* Ba3SrSn4O12 (P-42m): DFT-r2SCAN (remark: doubtful: it includes the strain energy of another functional's geometry) E_mix (ref. SrSnO3 and BaSnO3, both I4/mcm) 10.23 meV/atom